Simulation summary

| Crystal | Symmetry | Case | Theory | Remark | Formation energy [eV] |
|---|---|---|---|---|---|
| InGa5As2Sb4 | P3m1 | neutral antimony-site vacancy (V_Sb) (site 4 of 4), 36-atom supercell, elemental reference states | r2SCAN+D4 | doubtful: it includes the strain energy of another functional's geometry | 3.25 |
| Ga2AlN3 | P3m1 | neutral nitrogen interstitial (N_i), 36-atom supercell, elemental reference states | DFT-PBE | - | 4.13 |